First-principles data

monoclinic SnGeO3 (space group C2/m, no. 12), -1.5% biaxial strain in the (001) plane
functional: rev-vdW-DF2
volume: 14 Å³ per atom

rhombohedral ordered Si0.5Ge0.5 (space group R3m, no. 160), -2% biaxial strain in the (11-20) plane
functional: MACE-MPA-0 (machine-learned potential)
volume: 21 Å³ per atom